Simulation summary

crystal; symmetry; system; theory; calculated band gap [eV]; lab value
Ca3LaGe2; Pmc21, No. 26; -; HISS; 0.00; -
geikielite (MgTiO3); R-3, No. 148; (10-11) face, 8.3 Å film; hybrid DFT (HSE06); 5.09; bulk MgTiO3 (R-3): band gap 3.7 eV (298 K)
CdHg4SeS3Te; C222, No. 21; -; DFT (r2SCAN); 0.00; -
Bi4SeTe5; C2/m; (010) surface, 8.7 Å film; HSE12; 0.71; -